Relaxed structures from a DFT study of Si on P's site at the Ga core of the 30° Shockley partial in GaP (F-43m)

They can include metastable forms and reference structures, such as a clean host or a free molecule. Learned potentials proposed many of the starting structures, and made any amorphous part.

The defect in the dipole's cell (Ga288P287Si, charge -1), relaxed in r2SCAN:
576
Lattice="20.6184 -18.908 0.9328 19.5518 18.908 -0.8187 0 0 15.4207" pbc="T T T"
P 12.012 9.047 -0.344
Ga 27.621 9.828 -0.276
P 16.535 5.899 -0.174
Ga 25.439 6.67 -0.197
P 18.74 9.033 -0.156
P 25.413 9.028 -0.201
Ga 14.263 9.822 -0.223
Ga 20.969 9.809 -0.151
P 14.285 12.19 -0.198
P 21.072 2.74 -0.067
Ga 16.602 3.545 -0.111
Ga 23.288 3.53 -0.092
P 23.223 5.887 -0.145
Ga 18.771 6.675 -0.143
P 20.966 12.172 -0.117
Ga 16.531 12.969 -0.126
Ga 23.186 12.953 -0.144
P 23.21 15.316 -0.071
Ga 21.182 0.384 0.044
P 16.59 15.334 -0.042
Ga 18.833 16.13 -0.017
P 12.472 -0.44 0.141
Ga 14.628 0.401 0.052
Ga 25.83 -2.748 0.229
Ga 12.492 -2.806 0.278
P 28.166 -6.671 0.388
P 30.425 -3.449 0.388
Ga 10.314 -6.059 0.452
Ga 30.408 -5.836 0.481
P 10.346 -3.744 0.458
P 8.069 -6.738 0.571
Ga 5.86 -2.793 0.689
Ga 32.694 -2.701 0.826
P 5.906 -0.414 0.824
Ga 3.757 0.422 0.93
P 39.643 -0.406 1.06
Ga 37.44 0.4 1.117
P 32.868 -0.353 1.227
P 4.057 2.772 1.155
Ga 6.327 3.542 1.219
P 6.382 5.904 1.318
Ga 33.164 3.605 1.441
P 33.2 5.955 1.477
Ga 8.638 6.662 1.499
P 9.214 -0.602 1.617
P 10.986 2.699 1.625
P 30.953 2.887 1.609
Ga 28.759 6.728 1.61
P 28.749 9.075 1.628
Ga 10.888 9.859 1.556
Ga 13.216 3.535 1.733
P 13.163 5.895 1.659
P 26.561 5.899 1.722
Ga 15.407 6.682 1.742
P 15.384 9.043 1.717
Ga 24.299 9.807 1.737
P 17.725 2.749 1.841
P 24.408 2.744 1.839
Ga 19.952 3.532 1.85
Ga 26.616 3.538 1.775
P 19.885 5.888 1.795
Ga 22.108 6.67 1.785
P 22.08 9.029 1.776
Ga 17.629 9.815 1.767
P 17.634 12.182 1.804
P 24.293 12.167 1.767
Ga 19.866 12.962 1.825
P 28.888 -0.392 1.883
Ga 24.537 0.387 1.936
P 19.916 15.328 1.903
Ga 22.142 16.126 1.886
P 15.651 -0.398 2.033
P 22.326 -0.41 1.97
Ga 11.305 0.376 1.995
Ga 17.863 0.396 1.991
P 18.011 -16.139 2.121
Ga 20.233 -15.343 2.089
P 20.234 -3.545 2.107
Ga 15.778 -2.755 2.133
Ga 22.46 -2.763 2.108
P 20.295 -12.982 2.165
Ga 15.863 -12.181 2.222
Ga 22.526 -12.197 2.175
P 15.868 -9.824 2.246
P 22.548 -9.835 2.203
Ga 24.783 -9.053 2.247
Ga 18.088 -9.043 2.203
P 18.067 -6.685 2.187
P 24.778 -6.691 2.22
Ga 20.29 -5.902 2.172
P 13.573 -3.56 2.222
P 26.974 -3.537 2.199
Ga 29.207 -2.711 2.24
Ga 30.94 0.628 2.242
Ga 13.612 -5.919 2.263
Ga 27.015 -5.898 2.29
Ga 9.188 -2.89 2.309
P 29.272 -9.865 2.389
Ga 11.421 -9.075 2.37
P 11.405 -6.724 2.399
P 31.532 -6.667 2.442
Ga 6.954 -5.963 2.513
P 6.973 -3.61 2.563
Ga 7.212 0.39 2.631
Ga 33.788 -5.912 2.653
P 33.838 -3.547 2.733
Ga 36.103 -2.77 2.823
P 2.732 -0.41 2.862
Ga 0.534 0.403 2.918
P 36.337 -0.411 3.025
Ga 34.144 0.365 3.124
P 7.497 2.71 3.133
P 34.248 2.757 3.326
Ga 32.095 6.722 3.425
Ga 9.777 3.446 3.478
Ga 29.885 3.696 3.548
P 9.772 5.835 3.458
P 29.858 6.02 3.539
P 12.002 9.043 3.506
Ga 12.013 6.665 3.562
P 25.43 9.038 3.647
Ga 14.246 9.823 3.633
Ga 27.638 9.832 3.573
P 14.351 2.744 3.703
P 27.727 2.756 3.697
P 16.531 5.893 3.685
P 23.229 5.89 3.71
Ga 18.769 6.68 3.723
Ga 25.445 6.68 3.654
P 18.732 9.039 3.687
Ga 20.964 9.808 3.715
P 14.277 12.195 3.657
P 20.977 12.176 3.741
Ga 16.522 12.981 3.735
Ga 23.199 12.962 3.714
Ga 27.802 0.374 3.826
P 21.08 2.731 3.779
Ga 16.592 3.536 3.751
Ga 23.289 3.532 3.76
P 16.571 15.343 3.816
P 23.255 15.332 3.782
Ga 18.813 16.129 3.844
P 19.004 -0.403 3.91
P 25.606 -0.406 3.904
Ga 14.475 0.396 3.932
Ga 21.214 0.381 3.887
P 21.332 -16.137 4.011
Ga 23.57 -15.34 4.023
Ga 19.114 -2.758 4.025
P 12.231 -0.416 4.039
Ga 16.903 -15.347 4.066
P 16.961 -12.982 4.133
P 23.639 -12.98 4.106
Ga 19.182 -12.194 4.1
P 19.198 -9.831 4.128
Ga 21.426 -9.048 4.127
P 21.41 -6.688 4.108
Ga 16.953 -5.905 4.116
Ga 23.643 -5.909 4.133
P 23.588 -3.551 4.06
P 16.901 -3.548 4.056
Ga 12.439 -2.77 4.138
Ga 25.818 -2.756 4.093
Ga 25.882 -12.2 4.169
P 25.913 -9.833 4.187
Ga 14.758 -9.05 4.185
P 14.738 -6.695 4.175
P 28.172 -6.668 4.243
P 30.442 -3.446 4.239
P 12.547 -9.843 4.268
Ga 28.159 -9.046 4.293
Ga 10.26 -5.902 4.315
Ga 30.416 -5.835 4.334
P 10.222 -3.509 4.327
P 8.063 -6.72 4.426
Ga 5.932 -2.792 4.539
P 6.186 -0.423 4.634
Ga 32.735 -2.734 4.669
Ga 31.01 0.624 4.723
Ga 3.938 0.396 4.751
P 39.579 -0.406 4.932
Ga 37.379 0.399 5.001
P 4.088 2.76 5.001
P 33.061 -0.411 5.073
Ga 6.345 3.532 5.059
P 6.393 5.899 5.162
Ga 33.184 3.61 5.277
P 33.207 5.958 5.333
Ga 8.643 6.663 5.348
P 30.988 2.871 5.426
Ga 10.895 9.86 5.414
P 10.94 2.672 5.504
P 13.15 5.876 5.517
Ga 28.751 6.737 5.49
P 28.743 9.081 5.495
Ga 13.192 3.51 5.597
Ga 26.604 3.544 5.612
P 19.887 5.865 5.647
P 26.554 5.905 5.579
Ga 15.399 6.676 5.603
Ga 22.099 6.676 5.636
P 15.369 9.039 5.552
P 22.1 9.034 5.628
Ga 17.623 9.806 5.636
Ga 24.306 9.801 5.582
P 17.629 12.182 5.639
P 24.292 12.162 5.627
P 29.065 -0.342 5.728
P 17.73 2.745 5.693
P 24.398 2.746 5.696
Ga 19.958 3.525 5.693
Ga 19.863 12.957 5.682
P 19.923 15.327 5.747
Ga 22.147 16.133 5.726
P 15.671 -0.406 5.829
P 22.301 -0.409 5.843
Ga 17.876 0.394 5.811
Ga 24.503 0.389 5.817
Ga 20.222 -15.341 5.948
P 17.997 -16.139 5.98
P 20.291 -12.98 6.021
Ga 22.521 -12.19 6.032
P 18.065 -6.684 6.048
Ga 20.288 -5.902 6.03
P 13.575 -3.567 6.044
P 20.23 -3.545 5.968
Ga 15.779 -2.762 5.972
Ga 22.454 -2.763 5.968
Ga 11.173 0.365 6.044
Ga 15.867 -12.178 6.076
P 15.869 -9.822 6.105
P 22.549 -9.828 6.058
Ga 18.088 -9.042 6.061
Ga 24.787 -9.046 6.103
P 24.785 -6.682 6.075
Ga 13.615 -5.925 6.103
Ga 27.026 -5.886 6.143
P 26.996 -3.519 6.051
Ga 29.237 -2.679 6.088
P 29.279 -9.865 6.244
Ga 11.418 -9.079 6.194
P 11.407 -6.73 6.191
P 31.532 -6.667 6.3
Ga 6.948 -5.973 6.378
Ga 9.156 -2.887 6.377
Ga 33.788 -5.913 6.518
P 6.95 -3.624 6.457
P 33.828 -3.546 6.614
Ga 36.091 -2.766 6.694
P 2.764 -0.4 6.651
Ga 0.559 0.403 6.725
Ga 7.082 0.411 6.685
P 36.269 -0.4 6.925
Ga 34.059 0.421 7.047
P 7.46 2.74 7.011
P 9.154 -0.595 7.064
P 34.236 2.787 7.192
Ga 9.756 3.467 7.347
P 9.765 5.849 7.317
Ga 32.087 6.728 7.279
Ga 29.892 3.593 7.383
P 29.872 5.951 7.385
Ga 12.012 6.669 7.416
P 12.015 9.046 7.366
Ga 27.619 9.827 7.435
P 27.708 2.773 7.542
P 16.533 5.876 7.535
Ga 25.433 6.673 7.514
P 25.413 9.03 7.51
Ga 14.272 9.816 7.487
P 14.29 12.186 7.512
Ga 27.879 0.42 7.619
P 14.364 2.731 7.554
P 21.069 2.738 7.644
Ga 16.587 3.537 7.599
Ga 23.282 3.534 7.618
P 23.218 5.89 7.566
Ga 18.768 6.686 7.568
Si 18.738 9.032 7.554
Ga 20.954 9.811 7.558
P 20.989 12.182 7.594
Ga 16.541 12.96 7.584
Ga 23.189 12.968 7.567
P 23.219 15.329 7.639
P 25.665 -0.394 7.73
P 16.592 15.329 7.667
Ga 18.833 16.129 7.693
P 18.965 -0.4 7.773
Ga 14.622 0.392 7.763
Ga 21.181 0.385 7.755
P 21.34 -16.137 7.857
Ga 16.902 -15.344 7.928
Ga 23.578 -15.343 7.866
P 16.884 -3.543 7.914
P 23.597 -3.544 7.912
Ga 19.101 -2.755 7.882
Ga 25.829 -2.746 7.94
P 12.468 -0.447 7.851
P 16.961 -12.979 7.991
P 23.643 -12.982 7.952
Ga 19.182 -12.193 7.958
Ga 25.887 -12.209 8.017
P 19.201 -9.831 7.984
P 25.915 -9.84 8.04
Ga 14.747 -9.047 8.041
Ga 21.428 -9.046 7.983
P 14.723 -6.689 8.033
P 21.416 -6.686 7.963
Ga 16.941 -5.901 7.973
Ga 23.648 -5.903 7.986
Ga 12.49 -2.811 7.989
P 12.527 -9.823 8.123
Ga 28.158 -9.05 8.146
P 28.169 -6.671 8.098
P 30.428 -3.45 8.099
Ga 10.313 -6.061 8.162
Ga 30.412 -5.838 8.191
P 10.344 -3.746 8.168
P 8.069 -6.739 8.282
Ga 5.865 -2.784 8.4
Ga 32.698 -2.704 8.536
P 5.908 -0.407 8.535
Ga 3.757 0.424 8.64
P 39.644 -0.407 8.771
Ga 37.441 0.396 8.828
P 32.87 -0.355 8.938
P 4.057 2.774 8.866
Ga 6.327 3.543 8.929
P 6.383 5.905 9.029
Ga 33.164 3.604 9.151
P 33.2 5.954 9.187
Ga 8.639 6.663 9.21
P 9.213 -0.602 9.328
P 10.984 2.697 9.335
P 30.953 2.886 9.319
Ga 28.756 6.729 9.321
P 28.745 9.075 9.342
Ga 10.895 9.858 9.268
Ga 13.213 3.534 9.441
P 13.163 5.894 9.368
P 26.558 5.901 9.433
Ga 15.408 6.687 9.439
P 15.375 9.048 9.443
P 17.725 2.744 9.549
P 24.404 2.746 9.549
Ga 26.613 3.54 9.486
P 19.885 5.865 9.503
Ga 22.097 6.678 9.494
P 22.099 9.036 9.482
Ga 17.63 9.817 9.468
Ga 24.306 9.806 9.456
P 17.626 12.189 9.531
P 24.297 12.168 9.475
Ga 19.862 12.959 9.522
P 28.888 -0.392 9.592
Ga 24.534 0.389 9.647
Ga 19.955 3.526 9.569
P 19.918 15.328 9.614
Ga 22.141 16.129 9.594
P 15.649 -0.401 9.744
P 22.323 -0.407 9.683
Ga 11.304 0.375 9.704
Ga 17.861 0.395 9.702
P 18.011 -16.141 9.831
Ga 20.233 -15.344 9.799
P 20.233 -3.544 9.817
Ga 15.776 -2.757 9.844
Ga 22.458 -2.761 9.819
P 20.295 -12.982 9.875
Ga 15.862 -12.181 9.932
Ga 22.526 -12.197 9.885
P 22.548 -9.835 9.913
Ga 18.087 -9.043 9.913
P 18.066 -6.685 9.898
P 24.778 -6.691 9.93
Ga 20.29 -5.901 9.882
P 13.572 -3.562 9.933
P 26.974 -3.537 9.908
Ga 29.208 -2.711 9.949
P 15.867 -9.825 9.956
Ga 24.784 -9.053 9.956
Ga 13.611 -5.921 9.974
Ga 27.016 -5.898 9.999
Ga 9.189 -2.89 10.02
Ga 30.941 0.627 9.95
P 29.277 -9.865 10.102
Ga 11.418 -9.075 10.082
P 11.404 -6.725 10.11
P 31.535 -6.668 10.153
Ga 6.954 -5.962 10.224
P 6.975 -3.608 10.274
Ga 7.213 0.392 10.343
Ga 33.792 -5.916 10.361
P 33.841 -3.55 10.445
Ga 36.108 -2.778 10.535
P 2.732 -0.407 10.573
Ga 0.534 0.403 10.628
P 36.339 -0.416 10.737
Ga 34.147 0.362 10.835
P 7.497 2.711 10.845
P 34.249 2.755 11.036
Ga 32.095 6.722 11.135
Ga 9.778 3.447 11.188
P 9.772 5.835 11.17
P 29.858 6.019 11.249
P 12.001 9.043 11.228
Ga 29.885 3.695 11.258
Ga 12.013 6.665 11.269
Ga 14.247 9.823 11.343
Ga 27.638 9.833 11.291
P 14.351 2.745 11.411
P 27.727 2.756 11.406
P 16.531 5.894 11.388
P 23.229 5.89 11.417
Ga 18.769 6.68 11.413
Ga 25.445 6.68 11.367
P 18.732 9.039 11.422
P 25.429 9.038 11.37
Ga 20.964 9.808 11.404
P 14.277 12.195 11.373
P 20.977 12.177 11.444
Ga 16.521 12.981 11.444
Ga 23.199 12.963 11.417
Ga 27.802 0.373 11.536
P 21.08 2.732 11.502
Ga 16.592 3.537 11.455
Ga 23.289 3.533 11.473
P 16.571 15.343 11.539
P 23.255 15.332 11.49
P 19.004 -0.403 11.621
P 25.606 -0.406 11.613
Ga 14.475 0.396 11.641
Ga 21.213 0.382 11.605
Ga 18.813 16.129 11.552
P 21.332 -16.137 11.722
Ga 23.569 -15.34 11.733
Ga 19.114 -2.758 11.736
P 12.231 -0.416 11.75
Ga 16.903 -15.348 11.775
P 16.961 -12.982 11.843
P 23.639 -12.98 11.816
Ga 19.182 -12.194 11.81
P 19.198 -9.832 11.838
Ga 21.426 -9.048 11.836
P 21.41 -6.688 11.818
Ga 16.953 -5.905 11.827
Ga 23.643 -5.909 11.842
P 23.588 -3.551 11.77
P 16.901 -3.548 11.767
Ga 12.439 -2.77 11.848
Ga 25.818 -2.756 11.802
Ga 25.882 -12.2 11.879
P 25.913 -9.833 11.897
Ga 14.758 -9.05 11.895
P 14.738 -6.695 11.886
P 30.442 -3.446 11.949
P 12.547 -9.843 11.978
Ga 28.158 -9.046 12.003
P 28.172 -6.668 11.952
Ga 10.26 -5.902 12.027
Ga 30.416 -5.835 12.043
P 10.222 -3.51 12.039
P 8.063 -6.72 12.138
Ga 5.932 -2.792 12.248
P 6.186 -0.423 12.344
Ga 32.735 -2.734 12.378
Ga 31.011 0.623 12.432
Ga 3.938 0.396 12.462
P 39.58 -0.407 12.643
Ga 37.379 0.399 12.712
P 4.088 2.76 12.712
P 33.062 -0.412 12.783
Ga 6.345 3.532 12.77
P 6.392 5.898 12.873
Ga 33.185 3.609 12.986
P 33.208 5.958 13.043
P 30.989 2.87 13.135
Ga 8.642 6.663 13.058
Ga 10.887 9.861 13.126
P 10.943 2.674 13.215
P 13.151 5.878 13.228
Ga 28.754 6.736 13.201
P 28.748 9.08 13.208
Ga 13.196 3.511 13.306
Ga 26.607 3.542 13.323
P 26.557 5.904 13.289
Ga 15.399 6.672 13.3
Ga 22.11 6.669 13.344
P 15.381 9.036 13.28
P 22.079 9.027 13.335
Ga 17.628 9.811 13.337
Ga 24.298 9.803 13.302
P 24.288 12.161 13.336
P 29.066 -0.342 13.437
P 17.73 2.749 13.401
P 24.401 2.745 13.406
Ga 19.956 3.533 13.412
P 19.886 5.888 13.354
P 17.636 12.178 13.366
Ga 19.868 12.962 13.379
Ga 22.148 16.131 13.434
P 15.672 -0.403 13.54
Ga 17.878 0.396 13.521
Ga 24.505 0.387 13.528
P 19.923 15.328 13.457
P 22.304 -0.412 13.556
P 17.997 -16.139 13.69
Ga 20.222 -15.342 13.658
P 20.29 -12.98 13.731
Ga 22.521 -12.19 13.742
Ga 20.289 -5.903 13.741
P 20.23 -3.546 13.679
Ga 15.78 -2.759 13.683
Ga 22.455 -2.765 13.68
Ga 15.868 -12.178 13.786
P 15.87 -9.822 13.815
P 22.548 -9.829 13.768
Ga 18.089 -9.042 13.771
Ga 24.785 -9.047 13.812
P 18.065 -6.684 13.758
P 24.785 -6.683 13.784
Ga 13.616 -5.923 13.814
P 13.576 -3.565 13.755
P 26.996 -3.52 13.76
Ga 29.236 -2.679 13.797
Ga 11.175 0.367 13.755
Ga 11.422 -9.078 13.906
P 11.408 -6.729 13.902
Ga 27.025 -5.886 13.853
P 29.273 -9.865 13.957
P 31.528 -6.666 14.011
Ga 6.947 -5.974 14.089
Ga 9.156 -2.888 14.088
Ga 33.783 -5.91 14.227
P 6.949 -3.626 14.167
P 33.826 -3.544 14.325
Ga 36.087 -2.76 14.406
P 2.764 -0.402 14.362
Ga 0.56 0.403 14.435
Ga 7.081 0.409 14.396
P 36.268 -0.396 14.637
P 7.46 2.738 14.722
P 9.155 -0.595 14.774
Ga 34.058 0.423 14.758
P 34.235 2.789 14.903
P 9.765 5.849 15.027
Ga 32.089 6.727 14.989
Ga 9.756 3.467 15.057
Ga 29.894 3.591 15.092
P 29.875 5.95 15.095
Ga 12.012 6.669 15.127
Ga 27.881 0.419 15.329
P 14.374 2.745 15.265
P 27.711 2.771 15.252
P 25.667 -0.395 15.44
P 18.966 -0.399 15.483
P 21.339 -16.138 15.567
Ga 16.902 -15.343 15.638
Ga 23.578 -15.344 15.576
P 16.885 -3.542 15.624
P 23.599 -3.547 15.623
Ga 19.102 -2.755 15.592
P 16.961 -12.979 15.701
P 23.642 -12.982 15.663
Ga 19.182 -12.193 15.668
Ga 25.886 -12.21 15.728
P 19.201 -9.831 15.694
Ga 21.428 -9.047 15.693
P 14.724 -6.688 15.744
P 21.416 -6.687 15.673
Ga 16.942 -5.901 15.684
Ga 23.649 -5.906 15.697
P 12.531 -9.824 15.833
P 25.911 -9.84 15.75
Ga 14.75 -9.047 15.751
Ga 28.153 -9.05 15.857
